DFT results

Crystal & Symmetry & System & Method & Theoretical band gap [eV] \\
\hline
Al$_{3}$B$_{2}$As$_{5}$ & R3m, #160 & (11$\bar{2}$0) facet, d$_{slab}$ = 7.5 Å & hybrid DFT (HSE06) & 1.4 \\
BaIn4Bi2 & P42/mnm & (100) surface, 9.1 Å film & hybrid DFT (HSE06) & 0.0 \\